{"compound": "silicon carbide (SiC)", "space_group": "P63mc, No. 186", "system": "Nb dopant on the Si sublattice at the C core of the 90° Shockley partial on the basal plane, 4H polytype, Burgers vector 1/3⟨1-100⟩, line along ⟨11-20⟩, glide plane (0001), core structure: glide set, with the double-period reconstruction, one defect per 12.3 Å of line", "method": "DFT-r2SCAN", "remark": "an electronic state is unsure", "d_NN(Nb) at the dislocation core, q = -1 [angstrom]": 1.87, "Löwdin charge on Nb at the dislocation core in charge state -1 [e]": 1.09, "distance r from the core center, most stable site, charge state -1 [angstrom]": 0.6, "excess Voronoi volume, in the undecorated dislocation core, of the lowest-energy site for defect charge -1 [%]": 5.9}